- Cu72ReSi23 in P-6m2, nonmagnetic calculation: DFT-r2SCAN E_form -0.02 eV per atom
- Na2PtS2 in Cmc21: optB86b-vdW E_form -0.91 eV per atom